{"formula": "H-covered Ge(001)-2×1", "case": "reaction GeH3SiH3(g) + H* → GeH3* + SiH4(g) (exchange with a surface group; the molecule's Ge atom gives one of its own H atoms to the leaving group, and takes the surface's) at a surface Ge atom, 2.56 nm² cell", "xc": "RPBE//r2SCAN+rVV10", "remark": "not checked against measurements; the saddle covers only part of the step", "activation barrier (from the adsorbed state) [eV]": 1.46, "transition-state energy (relative to the separated reactants) [eV]": 1.83, "reverse barrier (from the adsorbed products) [eV]": 1.87, "overall barrier (largest rise from any state to a later one, desorption included) [eV]": 1.83}